Mg at the Pt position (Mg(Pt)) in Pt3V (Pm-3m, #221) (1 out of 24) was studied in r²SCAN, where its DOS within ~0.4 eV of EF equals 0.798 states/eV per atom, its spin polarization near EF equals 68.46 %, its total magnetization of the cell equals 11.81 Bohr magnetons and its maximum local spin moment equals 1.831 Bohr magnetons. Within r²SCAN, Mo2WTaGe4Si4 (Imm2, #44) is found to have a DOS within ~0.4 eV of EF of 0.257 states/eV per atom and a ΔH_mix relative to WMoGe2Si2 (Amm2) and TaMoGe2Si2 (Amm2) of 3.298 meV per atom. Within LDA, In substituting for Mg in MgCu2Zn4 (I4/mmm) (1 in 4) is found to have a DOS within ~0.4 eV of EF of 0.303 states/eV per atom. Within rMGGAC, a neutral Be-on-W antisite in C14 Be2W (P63/mmc) (36-atom cell) is found to have a DOS within ~0.4 eV of EF of 0.223 states/eV per atom.